First-principles data

Calculations on the reaction Ti(N(CH3)2)2(CH3)Cl* → Ti(N(CH3)2)2Cl* + CH3* on Al-terminated Al3Ti(110) with harmonic transition-state theory on rev-vdW-DF2 (remark: this method missed its lab check on barriers) yield a log10 k_fwd (s⁻¹) at 200 °C of 8.4, a log10 k_fwd (s⁻¹) at 300 °C of 9.3, a log10 k_fwd (s⁻¹) at 400 °C of 9.9 and a common logarithm of the rate constant of the back reaction in s⁻¹ per site, at 300 °C and unit coverages of 5.5. With harmonic transition-state theory on r2SCAN+rVV10//rev-vdW-DF2, we obtain for the reaction Al(CH3)3* + CuCl* → Al(CH3)3Cl* + Cu* on Cu(111) (remark: the same calculation in rev-vdW-DF2 missed its lab check on barriers; the path may rise further; a lower minimum lies just before the saddle; only an estimate, as no saddle converged) a log10 of the forward rate constant in s⁻¹ at 200 °C, per site at unit coverages of 9.1, a log10 of the forward rate constant in s⁻¹ at 300 °C, per site at unit coverages of 9.9 and a log10 of the forward rate constant in s⁻¹ at 400 °C, per site at unit coverages of 10.4. With harmonic transition-state theory on RPBE//rev-vdW-DF2, we obtain for the reaction (Cp)* → cyclo[CCHCHCHCH]* + H* on Ru(10-11) a log10 k_fwd (s⁻¹) at 200 °C of 7.2, a log10 k_fwd (s⁻¹) at 300 °C of 8.3, a log10 k_fwd (s⁻¹) at 400 °C of 9.0 and a common logarithm of the rate constant of the back reaction in s⁻¹ per site, at 300 °C and unit coverages of 7.7. With harmonic transition-state theory on optB88-vdW//rev-vdW-DF2, we obtain for the dissociation of adsorbed Mo(CH₃C(CH₂)(CH₃)N)((CH₃)₃CN) into Mo((CH₃)₃CN)* and CH₃C(CH₂)(CH₃)N* on Mo(110) (remark: the same calculation in rev-vdW-DF2 missed its lab check on barriers; a ligand is bound by another atom than usual; the saddle has no imaginary mode on a rigid slab; the barrier may be too low, as DFT didn't follow the whole path) a log10 k_fwd (s⁻¹) at 200 °C of 4.1, a log10 k_fwd (s⁻¹) at 300 °C of 5.7 and a log10 k_fwd (s⁻¹) at 400 °C of 6.9.